Crystal, Symmetry, Case, Functional, Remark, Calculated band gap [eV], experiment
Ti3Pd, "Pm-3n, no. 223", -, HSE06, -, 0.00, -
AlBN2, "R3m, no. 160", -, DD-r²SCANH, -, 4.97, -
In2CuO4, "P4/ncc, no. 130", lattice fixed to that of Bi2CuO4, HISS, -, 2.84, -
WAl3, "Pm-3m, no. 221", -, LDA, -, 0.00, -
trigonal Se, P3121, +1% uniaxial strain along [0001], r²SCANh, -, 1.46, unstrained Se (P3121): band gap 1.8 eV (298 K)
PdIn2F6, "Fm-3m, no. 225", -, DD-RSH-CAM, -, 3.04, -
wurtzite BeS, P63mc, at 16 GPa, HSE12s, -, 4.11, BeS (F-43m) at ambient pressure: band gap 5.5 eV
In6GaAlSb8, "R3m, no. 160", -, LDA, -, 0.00, -
Cu2InAlSe4, "I-42m, no. 121", -, evGW@r²SCAN, -, 0.85, -
HfZrSe2Te2, "P-3m1, no. 164", -, HISS, -, 0.00, -
AgCuIn, "I4mm, no. 107", (100) in-plane biaxial strain of -4.5%, r²SCAN, -, 0.00, -
CaCu5-type SrPt5, -, (10-10) in-plane biaxial strain of +1.2%, LDA, -, 0.00, -
PN2Br5, "P1, no. 1", -, DD-RSH-CAM, -, 3.14, -
MgHg2Zn2S5, "Imm2, no. 44", -, DD-RSH-CAM, -, 2.16, -
YScGe2O7, "C2, no. 5", (001) in-plane biaxial strain of -0.8%, DD-RSH-CAM, -, 7.93, -
FeIr2Mg3, P4/mmm, -, LDA, not the ground state, 0.00, -